Computed values

r²SCAN+rVV10 gives triclinic C7H5Cl2FN2O3 [P-1] an elastic stiffness constant C45 of -0.3 GPa, an elastic stiffness constant C46 of -1.3 GPa and an elastic stiffness constant C56 of -4.4 GPa. r²SCAN+rVV10 gives Y4Bi2SbSe [P2/m] a lightness in the CIE L*a*b* color space of 67, a CIELAB red-green coordinate a* of 1, a colour coordinate b* of -1 and a C*ab of 1. r2SCAN meta-GGA predicts that orthorhombic Ga2Ir2Sr [Fddd] has a Vzz at the Sr nucleus of -7.06 ×10²¹ V/m², an asymmetry parameter of the electric field gradient at Sr of 0.72, an abs(CQ) for Sr of 52.1 MHz, a highest ν_NQR(Sr) of 8.31 MHz, a Vzz at the Ga nucleus of 14.4 ×10²¹ V/m² and an asymmetry parameter of the electric field gradient at Ga of 0.73. HSE06 hybrid DFT predicts that tetragonal Cu2DyGdO2Se2 [P4mm] (remark: 4f levels left out) has a computed electronic band gap of 2.41 eV.